We ran r2SCAN on CrTiO8S [P1] and found that its elastic tensor component C45 is 0.4 GPa, its elastic tensor component C46 is 1.8 GPa and its elastic tensor component C56 is -7.5 GPa.
When Al5AgSe8 [P-42m] is calculated with r2SCAN+rVV10, the elastic tensor component C11 is 67.9 GPa, the elastic tensor component C12 is 44.3 GPa, the elastic tensor component C13 is 27.8 GPa, the elastic tensor component C33 is 49.8 GPa, the elastic tensor component C44 is 17.6 GPa and the elastic tensor component C66 is 42.4 GPa.
We ran r2SCAN on Sr6MgZn [I4/mmm] and found that its elastic tensor component C11 is 26.9 GPa, its elastic tensor component C12 is 8.7 GPa, its elastic tensor component C13 is 10.9 GPa, its elastic tensor component C33 is 26.0 GPa, its elastic tensor component C44 is 10.7 GPa and its elastic tensor component C66 is 12.5 GPa.
We ran r2SCAN on Ir12MnCr3 [P4/mmm] and found that its elastic tensor component C11 is 518 GPa, its elastic tensor component C12 is 208 GPa, its elastic tensor component C13 is 206 GPa, its elastic tensor component C33 is 517 GPa, its elastic tensor component C44 is 254 GPa and its elastic tensor component C66 is 259 GPa.